Computed values

LAK predicts that SrCaPtAu intermetallic (F-43m) has a V/N of 25.8 A^3/atom.
r2SCAN+D3(BJ) gives CuAlCOCl4 (P-1) (+1% uniaxial strain along [100]) (remark: without LO-TO splitting) a highest Γ-point phonon frequency of 2165 1/cm.